| Formula | Space group | Case | Theory | Volume [Å³ per atom] |
|---|---|---|---|---|
| Al2InNP2 | Imm2 | - | DFT (PBEsol) | 18.1 |
| Ta5Ru intermetallic | C2/m | uniaxially strained by -3% along [010] | DFT (PBEsol) | 16.7 |
| Nb6As5P | P-62m | - | SCAN | 17.3 |
| K4SiGeAs4 | I222 | - | hybrid DFT (HSE06) | 30.5 |